r2SCAN+rVV10 with HSE06 band edges gives cubic ScAs(100)/tetragonal Sr2TiO4(001), fit 2 (remark: this method failed a lab check: a barrier's change between two metals on one substrate) a Schottky barrier height for electrons of 0.358 eV and a Schottky barrier height for holes of 3.18 eV.
r2SCAN+rVV10 gives tetragonal Hf3Te2(001) on a cubic NiAl(110) substrate an interface separation energy of 0.480 J/m², a closest atomic contact across the interface of 3.01 Å and a contact potential difference of -0.788 eV.
r2SCAN+rVV10 with HSE06 band edges predicts that an orthorhombic CaTiO3(010)/β-In2S3(001) junction has a valence band offset Ev(film) − Ev(substrate) of -1.03 eV and a conduction band offset Ec(film) − Ec(substrate) of 0.963 eV.
r2SCAN+rVV10 predicts that hexagonal SrAg5(0001) on a cubic BAs(111)B substrate (remark: this method failed a lab check: work of separation) has an interface separation energy of 1.70 J/m².
r2SCAN predicts that TiNbC2 [R-3m] has a formation energy per atom of -0.8 eV atom⁻¹.
r2SCAN+rVV10 predicts that cubic BAs(111)B on a rhombohedral NaYS2(0001) substrate has an interface separation energy of 0.475 J/m², a closest atomic contact across the interface of 1.86 Å and an interface dipole of 2.95 eV.
r2SCAN+rVV10 with HSE06 band edges predicts that a SiO2(100) (I-42d)/cubic MnS(100) junction has a valence band offset Ev(film) − Ev(substrate) of -3.61 eV and a conduction band offset Ec(film) − Ec(substrate) of 1.40 eV.
r2SCAN with HSE06 band edges predicts that Er on GaP(001) (remark: this method failed a lab check: a barrier's change between two contacts on one III–V crystal; this method failed a lab check: a barrier's change between two nitrides or other such compounds on Si or Ge; 4f levels left out) has a Schottky barrier height for electrons of 0.743 eV and a Schottky barrier height for holes of 1.49 eV.